compound, symmetry, system, theory, remark, result, expt.
potassium tungsten gold fluoride K2WAuF6, "Fm-3m, #225", -, GGA-PBEsol, "doubtful: a missing or small moment may come from starting with too little spin, or none", ΔEf -1.93 eV/atom, -
Al2AsSb, R3m, +2% biaxial strain in the (11-20) plane, PBEsol+D3(BJ), -, strain energy 8.369 meV/atom; average in-plane stress (tensile positive) 2.557 GPa, -
FeCaSi2O6 hedenbergite, -, +1% equibiaxial strain in (100), GGA-PBEsol, -, maximum distance from O to its first-shell neighbors 1.695 Å; εzz (z normal to the (100) plane) -0.732 %, -
Ge2SiN4, "I-42d, #122", -, GGA-PBE, -, a-axis length 6.787 Å; length of lattice vector c 6.660 Å; mass per unit volume 4.967 g/cm³; mean NN distance 1.784 Å; shortest Ge nearest-neighbour distance 1.865 Å; maximum distance from Ge to its first-shell neighbors 1.865 Å, -
parkerite-type Bi2Pd3Se2, -, +1% equibiaxial strain in (100), GGA-PBE, -, cell volume per atom 22.9 Å^3/atom, -
tungsten platinum silicide WPtSi, "Pnma, #62", -, GGA-PBEsol, -, DOS within ~0.4 eV of EF 0.550 states/eV per atom; shear modulus (VRH average) 89.67 GPa; polycrystalline Young's modulus (Hill) 241.9 GPa, -
zincblende AlSb, -, cell parameters taken from GaSb, optB86b-vdW, -, shear modulus (VRH average) 28.63 GPa; polycrystalline Young's modulus (Hill) 73.43 GPa; elastic constant C11 82.26 GPa; elastic constant C12 43.27 GPa; elastic constant C44 37.04 GPa, "unstrained AlSb (F-43m): Young's modulus 83 GPa (polycrystal, 298 K), C12 44.2 GPa (single crystal, 298 K, adiabatic), C44 40.76 GPa (single crystal, 298 K); unstrained AlSb (sphalerite, F-43m): C11 89.39 GPa (300 K, ultrasonic wave propagation); unstrained AlSb (zincblende, F-43m): shear modulus 31.1 GPa (isotropic polycrystal average)"
magnesium cobalt oxide Mg3Co5O8, "Pm, #6", -, GGA-PBEsol, not the ground state, magnetic moment per atom 0.94 Bohr magnetons per atom, -